{"formula": "MgAl2ZrN4", "sg": "R-3m", "xc": "r2SCAN", "magnetic moment [μB/atom]": 0.00}
{"formula": "TbIrSi", "sg": "Pnma, orthorhombic", "xc": "PBEsol", "remark": "4f moments left out", "magnetic moment [μB/atom]": 0.00}
{"formula": "Ge3As2P", "sg": "C2/m", "xc": "r²SCAN+rVV10", "magnetic moment [μB/atom]": 0.00}
{"formula": "NaScSe2", "sg": "R-3m", "xc": "r²SCANh", "magnetic moment [μB/atom]": 0.00}
{"formula": "CoIrN4I3", "sg": "Cmmm", "xc": "r2SCAN", "magnetic moment [μB/atom]": 0.00}
{"formula": "ZrCu2P2", "sg": "Pnma", "xc": "r2SCAN", "magnetic moment [μB/atom]": 0.00}
{"formula": "Ni2AlSi2", "sg": "P-3m1", "xc": "r2SCAN", "magnetic moment [μB/atom]": 0.00}
{"formula": "Ca2N", "sg": "Pa-3, cubic", "xc": "r²SCAN+rVV10", "magnetic moment [μB/atom]": 0.00}
{"formula": "Li3Ta8Os3Ir5Sn5Ge3", "sg": "Pmm2, orthorhombic", "xc": "r2SCAN", "magnetic moment [μB/atom]": 0.00}
{"formula": "K2Ba3Hf2O5ClF5", "sg": "P4mm", "xc": "r²SCAN+rVV10", "magnetic moment [μB/atom]": 0.00}
{"formula": "Al2Nb6O11", "sg": "P-3m1", "xc": "r2SCAN", "magnetic moment [μB/atom]": 0.00}
{"formula": "K2C3O3N3H", "sg": "Cmcm, orthorhombic", "xc": "r2SCAN", "magnetic moment [μB/atom]": 0.00}